DFT results

PBEsol on HSE06 geometries predicts that S on Si's site in diamond cubic Si (space group Fd-3m) (charge +1, spin 1/2, about C3v symmetry, nucleus: Si with 4 Si at 2.35 to 2.37 Å, 2.35 Å from the atom with the most spin, mean of 9 alike) has a N↑ − N↓ in the atom's Voronoi cell of 0.009 electrons.